With PET-MAD, on a structure that it relaxed and DFT didn't, we obtain for a (001) slab of Re$_2$Os$_2$Pt (Cmcm, No. 63) a H adsorption energy from a machine-learned potential (structure relaxed with the same potential) of -0.62 eV, a N adsorption energy from a machine-learned potential (structure relaxed with the same potential) of -1.13 eV and an E$_{ads}$(H) − E$_{ads}$(N) (MLIP relaxation and energies) of 0.51 eV. Calculations on a (110) slab of L21 Ru$_2$TiGe with learned potential, on a structure that it relaxed and DFT didn't yield a H adsorption energy from a machine-learned potential (structure relaxed with the same potential) of -0.83 eV, an energy of adsorption of CH$_3$ from a machine-learning force field (MLFF) at the MLFF-relaxed geometry of 0.02 eV and a difference in adsorption energies (H minus CH$_3$) from geometry optimisation with a machine-learned force field of -0.85 eV. Calculations on a (100) slab of cubic platinum dibismuthide with PET-MAD, on a structure that it relaxed and DFT didn't yield a H adsorption energy from a machine-learned potential (structure relaxed with the same potential) of -0.17 eV, an energy of adsorption of CO from a machine-learning force field (MLFF) at the MLFF-relaxed geometry of -0.97 eV and a difference in adsorption energies (H minus CO) from geometry optimisation with a machine-learned force field of 0.79 eV. Calculations on a (0001) slab of Ni$_2$In$_3$ (P$\bar{3}$m1, No. 164) with PET-MAD, on a structure that it relaxed and DFT didn't yield a H adsorption energy from a machine-learned potential (structure relaxed with the same potential) of -0.36 eV, an energy of adsorption of CO from a machine-learning force field (MLFF) at the MLFF-relaxed geometry of -1.39 eV and a difference in adsorption energies (H minus CO) from geometry optimisation with a machine-learned force field of 1.03 eV.